First-principles data

1. Ce-substituted Pca2₁ ZrO2, 6.25% of cation sites, stress-free, one quasi-random Zr30Ce2O64 cell: DFT (LDA) (remark: not checked against measurements) orientationally averaged ε∞ 5.65